Ag3NiF6 (Fm-3m) by PBE+U -> a 8.339 Å
MgHgH3F (Amm2) by PBE+D3(BJ) -> a 3.098 Å, b 6.480 Å, lattice constant c 7.126 Å, crystal density 5.732 g/cm³, mean NN distance 1.889 Å